{"formula": "monoclinic HfO2", "case": "vacancy–S complex (Vac_{Hf}–S_{O}), charge -1, spin 1/2, on the O site with 3 Hf at a mean 2.08 Å, about C1 symmetry, nucleus: Hf with 7 O at 1.98 to 2.24 Å, 3.82 Å from the atom with the most spin", "xc": "DD-PBE0 on HSE06 geometries", "remark": "this charge is never the stable one; the isotropic part lacks core polarization", "¹⁷⁷Hf Fermi contact hyperfine interaction [MHz]": -1.80, "¹⁷⁷Hf dipolar HFC A_dip (A∥ = A_iso + 2A_dip) [MHz]": 0.78}